DFT results

A N monovacancy (V(N)) in AlN (charge 0, spin 1/2, about Cs symmetry, nucleus: Al with 3 N at 1.88 to 1.90 Å, with the most spin) was studied in HSE06 (remark: the isotropic part lacks core polarization), where its smallest-magnitude principal value of the ²⁷Al hyperfine tensor equals 179 MHz, its principal ²⁷Al hyperfine coupling of second-largest magnitude equals 182 MHz and its aluminum-27 A-tensor principal value with the largest magnitude equals 226 MHz.
Interstitial H in theta-Al2O3 (C2/m) (charge 0, spin 1/2, about Cs symmetry, nucleus: Al with 4 O at 1.76 to 1.82 Å and 1 H at 1.98 Å, 1.98 Å from the atom with the most spin, mean of 2 alike) was studied in HSE06 (remark: this charge is never the stable one; the isotropic part lacks core polarization), where its smallest-magnitude principal value of the ²⁷Al hyperfine tensor equals -5.41 MHz, its principal ²⁷Al hyperfine coupling of second-largest magnitude equals -5.52 MHz and its aluminum-27 A-tensor principal value with the largest magnitude equals 14.9 MHz.